DFT results

compound	symmetry	method	result
MgZnBe2Se3S	Pm	HSE06	HSE06 hole complexity factor 1.3; minimum effective mass of holes over all directions at the HSE06 level 0.25 m_e; maximum effective mass of holes over all directions with the HSE06 hybrid functional 1.44 m_e; minimum same-k energy spacing between the topmost valence band and the next near the valence band maximum in HSE06 0.20 eV; assured valence-band Fermi surface complexity factor N<sub>v</sub>*K* from HSE06 1.3; assured HSE06 hole DOS effective mass 0.66 m_e
3C-SiC	F-43m	HSE06	HSE06 hole complexity factor 8.4; minimum effective mass of holes over all directions at the HSE06 level 0.68 m_e; maximum effective mass of holes over all directions with the HSE06 hybrid functional 0.68 m_e; minimum same-k energy spacing between the topmost valence band and the next near the valence band maximum in HSE06 0.00 eV; assured valence-band Fermi surface complexity factor N<sub>v</sub>*K* from HSE06 8.4; assured HSE06 hole DOS effective mass 2.83 m_e
Be<sub>3</sub>ZnSe<sub>4</sub>	Pmm2	HSE06	HSE06 hole complexity factor 1.2; minimum effective mass of holes over all directions at the HSE06 level 0.27 m_e; maximum effective mass of holes over all directions with the HSE06 hybrid functional 1.92 m_e; minimum same-k energy spacing between the topmost valence band and the next near the valence band maximum in HSE06 0.07 eV; assured valence-band Fermi surface complexity factor N<sub>v</sub>*K* from HSE06 1.2; assured HSE06 hole DOS effective mass 0.61 m_e
BeCaPH	P3m1	HSE06	HSE06 hole complexity factor 1.0; minimum effective mass of holes over all directions at the HSE06 level 0.44 m_e; maximum effective mass of holes over all directions with the HSE06 hybrid functional 0.51 m_e; minimum same-k energy spacing between the topmost valence band and the next near the valence band maximum in HSE06 0.69 eV; assured valence-band Fermi surface complexity factor N<sub>v</sub>*K* from HSE06 1.0; assured HSE06 hole DOS effective mass 0.45 m_e
BaMgSbF	P4/nmm	HSE06	HSE06 hole complexity factor 2.8; minimum effective mass of holes over all directions at the HSE06 level 0.39 m_e; minimum same-k energy spacing between the topmost valence band and the next near the valence band maximum in HSE06 0.26 eV; assured valence-band Fermi surface complexity factor N<sub>v</sub>*K* from HSE06 2.8; assured HSE06 hole DOS effective mass 1.16 m_e
HgAg<sub>2</sub>GeSe<sub>3</sub>S	Cm	HSE06	HSE06 hole complexity factor 1.2; minimum effective mass of holes over all directions at the HSE06 level 0.28 m_e; maximum effective mass of holes over all directions with the HSE06 hybrid functional 2.51 m_e; minimum same-k energy spacing between the topmost valence band and the next near the valence band maximum in HSE06 0.05 eV; assured valence-band Fermi surface complexity factor N<sub>v</sub>*K* from HSE06 1.2; assured HSE06 hole DOS effective mass 0.63 m_e
MgSiP<sub>2</sub> (magnesium silicon phosphide)	Pna2<sub>1</sub>	HSE06	HSE06 hole complexity factor 1.5; minimum effective mass of holes over all directions at the HSE06 level 0.27 m_e; maximum effective mass of holes over all directions with the HSE06 hybrid functional 1.89 m_e; minimum same-k energy spacing between the topmost valence band and the next near the valence band maximum in HSE06 0.14 eV; assured valence-band Fermi surface complexity factor N<sub>v</sub>*K* from HSE06 1.5; assured HSE06 hole DOS effective mass 0.78 m_e
Cu2HgGeTeS3	Cm	HSE06	HSE06 hole complexity factor 1.2; minimum effective mass of holes over all directions at the HSE06 level 0.37 m_e; maximum effective mass of holes over all directions with the HSE06 hybrid functional 2.13 m_e; minimum same-k energy spacing between the topmost valence band and the next near the valence band maximum in HSE06 0.09 eV; assured valence-band Fermi surface complexity factor N<sub>v</sub>*K* from HSE06 1.1; assured HSE06 hole DOS effective mass 0.69 m_e
MgCuAgSiTe<sub>3</sub>Se	Pc	HSE06	HSE06 hole complexity factor 0.9; minimum effective mass of holes over all directions at the HSE06 level 0.32 m_e; maximum effective mass of holes over all directions with the HSE06 hybrid functional 1.05 m_e; minimum same-k energy spacing between the topmost valence band and the next near the valence band maximum in HSE06 0.09 eV; assured valence-band Fermi surface complexity factor N<sub>v</sub>*K* from HSE06 0.9; assured HSE06 hole DOS effective mass 0.50 m_e
HgCu<sub>2</sub>SiTe<sub>3</sub>Se	Cm	HSE06	HSE06 hole complexity factor 1.1; minimum effective mass of holes over all directions at the HSE06 level 0.16 m_e; maximum effective mass of holes over all directions with the HSE06 hybrid functional 0.94 m_e; minimum same-k energy spacing between the topmost valence band and the next near the valence band maximum in HSE06 0.06 eV; assured valence-band Fermi surface complexity factor N<sub>v</sub>*K* from HSE06 1.1; assured HSE06 hole DOS effective mass 0.34 m_e
AgGaSi3H2Br2Cl	C2/m	HSE06	HSE06 hole complexity factor 3.2; minimum effective mass of holes over all directions at the HSE06 level 0.35 m_e; minimum same-k energy spacing between the topmost valence band and the next near the valence band maximum in HSE06 0.03 eV; assured valence-band Fermi surface complexity factor N<sub>v</sub>*K* from HSE06 3.2; assured HSE06 hole DOS effective mass 1.21 m_e
B3 beryllium selenide	-	HSE06	HSE06 hole complexity factor 2.1; minimum effective mass of holes over all directions at the HSE06 level 0.54 m_e; maximum effective mass of holes over all directions with the HSE06 hybrid functional 0.54 m_e; minimum same-k energy spacing between the topmost valence band and the next near the valence band maximum in HSE06 0.00 eV; assured valence-band Fermi surface complexity factor N<sub>v</sub>*K* from HSE06 2.1; assured HSE06 hole DOS effective mass 0.90 m_e